Simulation summary

Crystal; Symmetry; Case; Method; Harmonic mean of the directional hole effective masses [m0]
AlGa2In3N6; #8; +0.5% uniaxial strain along [001]; LDA; 0.265
Al2B2N3As; #25; at 6 GPa; rev-vdW-DF2; 0.326